Crystal  System  Functional  Remark  Result
Sb in place of one Al atom 2.1 Å below the Al/Ru-terminated RuAl(110) surface  -  rev-vdW-DF2  -  h_Sb above the clean-surface top atomic plane -2.07 angstrom; Sb off-centering distance 0.05 angstrom; shortest Sb–Ru distance 2.61 angstrom; shortest Sb–Al distance 3.05 angstrom; Bader charge on Sb 0.51 e; maximum displacement of the host atoms 0.11 angstrom
antimony replacing one host atom in the outermost plane of the molybdenum (111) surface  -  rev-vdW-DF2  -  h_Sb above the clean-surface top atomic plane 0.45 angstrom; Sb off-centering distance 0.45 angstrom; shortest Sb–Mo distance 2.87 angstrom; Bader charge on Sb -0.32 e; maximum displacement of the host atoms 0.07 angstrom
Sb in place of one Ru atom 2.3 Å below the Ru(10-11) surface  -  rev-vdW-DF2  -  h_Sb above the clean-surface top atomic plane -2.26 angstrom; Sb off-centering distance 0.02 angstrom; shortest Sb–Ru distance 2.69 angstrom; Bader charge on Sb 0.58 e; maximum displacement of the host atoms 0.16 angstrom
single Sb-for-Mo substitution 1.2 Å deep in the Si-terminated (10-11) slab of hexagonal MoSi2  relaxed Sb position: off-site  rev-vdW-DF2  metastable, as the impurity lies lower away from the site  h_Sb above the clean-surface top atomic plane 0.61 angstrom; Sb off-centering distance 2.00 angstrom; shortest Sb–Si distance 2.65 angstrom; shortest Sb–Mo distance 3.21 angstrom; Bader charge on Sb 0.02 e; maximum displacement of the host atoms 0.50 angstrom